Simulation summary

* Ge₄C (No. 160): r2SCAN+SOC formation enthalpy 0.49 eV/atom